{"compound": "2H-WSe2", "system": "point defect V_Se^×, 24-atom cell, W-rich", "method": "PET-OMat-S (machine-learned potential)", "remark": "doubtful: it includes the strain energy of another functional's geometry", "E_f [eV]": 2.2}